{"formula": "InGaZnO₄ (amorphous)", "case": "Zn atom (bonded to 3 O and 1 H; to 4 O without the defect; 1.75 Å from the defect) at an O vacancy holding one H (charge -1; as H on metal; the missing O was bonded to 1 In and 3 Zn; nearest metals Zn at 1.7 Å, Zn at 1.9 Å, Zn at 2.6 Å, In at 3.1 Å and Ga at 3.3 Å)", "xc": "r2SCAN", "remark": "such values missed their lab check; a learned potential made the glass; metals trap two of the electrons, and in HSE06 such forms are almost never as stable as charge +1", "⁶⁷Zn quadrupole coupling constant (C_Q) [MHz]": 23.8, "EFG asymmetry parameter η": 0.33}